First-principles data

low-density a-InGaZnO4 (ρ = 5.24 g/cm³), O atom (bonded to 2 In and 1 Ga; to 2 In, 1 Ga and 1 Zn without the defect; 3.06 Å from the defect) at an O vacancy holding two H (charge +2; as one H on metal and a hydroxyl; the missing O was bonded to 2 In and 1 Ga; nearest metals Ga at 1.8 Å, In at 2.3 Å, In at 2.4 Å, Ga at 3.2 Å and In at 3.4 Å)
functional: HSE06 on r²SCAN geometries
remark: such values missed their lab check; a learned potential made the glass
C_Q(¹⁷O): 3.49 MHz